DFT results

transition-state theory on RPBE//r²SCAN+rVV10 predicts that the etch step (*O)2SiF2 + HF(g) → (*O)SiF3 + *OH (HF breaking the Si-O back bond) on a-SiO2 (4.1 F/nm²) (Si center, neighbors before reaction F (1.56 Å), F (1.58 Å), O (1.60 Å) and O (1.61 Å), scission of the 1.61 Å bond, 1.45 nm² cell) (remark: r2SCAN+rVV10 missed its lab check on barriers; one patch of a glass that a learned potential made; one site of one small amorphous model; the surface is metastable, as it has a lower form) has a log₁₀[r(1 Torr, 25 °C)/s⁻¹] for reaction from the gas phase (r per free site) of -15.6, a log₁₀[r(1 Torr, 250 °C)/s⁻¹] for reaction from the gas phase (r per free site) of -7.9 and a log₁₀[r(1 Torr, 600 °C)/s⁻¹] for reaction from the gas phase (r per free site) of -3.8.

transition-state theory on RPBE//r²SCAN+rVV10 predicts that the etch step (*Si)2SiF2 + HF(g) → (*Si)SiF3 + *SiH (HF breaking the Si-Si back bond; once the site has reacted with 1 HF) on Si(100)-(2×1) passivated with one H per dimer atom (two per dimer) (surface unit cell of 1.18 nm²) (remark: r2SCAN+rVV10 missed its lab check on barriers) has a log10 of the rate of passing over the activation barrier in s⁻¹ per available site, gas reactant at 1 Torr, 25 °C of -21.8, a log10 of the rate of passing over the activation barrier in s⁻¹ per available site, gas reactant at 1 Torr, 250 °C of -11.2 and a log10 of the rate of passing over the activation barrier in s⁻¹ per available site, gas reactant at 1 Torr, 600 °C of -5.5.